V2SiO4 in Pnma, #62, element: V | harmonic phonons in HSE06 (as a correction to r2SCAN's, with PBEsol+U's Born charges) | root-mean-square displacement of V along one axis at 0 K by HSE06: 0.0396 Å | root-mean-square displacement of V along one axis at 298 K by HSE06: 0.065 Å